Computed values

SrCaGa2 in Amm2
functional: DFT (PBEsol)
ΔEf: -0.44 eV/atom

tetragonal Mo₃TaTi₂ in P4mm, no. 99
functional: TM
ΔEf: -0.09 eV/atom

rhombohedral Hg₄MgSe₃Te₂ in R3m, no. 160
functional: PET-MAD-S 1.6 (machine-learned potential)
ΔEf: -0.44 eV/atom

Na2LiSb in P63/mmc
functional: hybrid DFT (HSE06)
ΔEf: -0.59 eV/atom